Computed values

formula & symmetry & functional & remark & conduction-band effective mass [mₑ] \\
\hline
GaAl4P3As2 & R3m & MVS & - & 0.34 \\
RbSnSb & P3m1, trigonal & TM & - & 0.09 \\
CsInO$_2$ & R$\bar{3}$m, rhombohedral & PBEsol & - & 0.28 \\
ScAl$_5$N$_6$ & P$\bar{4}$m2, tetragonal & PBEsol & - & 0.50 \\
LaAuOS & Cmme & LDA & - & 0.29 \\
KCuS & P-6m2 & r²SCAN & - & 0.19 \\
KNaZnTe2 & I-4m2 & vdW-DF3-opt1 & - & 0.14 \\
BaSrBeAs2 & Cmc21 & HSE06 & doubtful: the gap is so narrow that the bands may be inverted & 0.58 \\
ScInN$_2$ & Cmmm, orthorhombic & PBEsol & - & 0.19 \\
LiLuS2 & P-3m1 & PBEsol & - & 0.50 \\
K2AuH5 & I4mm & TASK & - & 0.88 \\
K$_2$TeO$_4$ & I4/mmm, tetragonal & PBEsol & - & 0.64 \\
RbYIn$_2$Br$_6$ & R3, rhombohedral & PBEsol & - & 2.03 \\
KAcPb$_2$Se$_4$ & I4/mmm, tetragonal & TASK & - & 0.20 \\
Cd$_2$HgSSe$_2$ & P3m1, trigonal & r²SCAN & - & 0.05 \\
Cs2Rb2Au2HCl & P2/m & PBEsol & - & 0.67 \\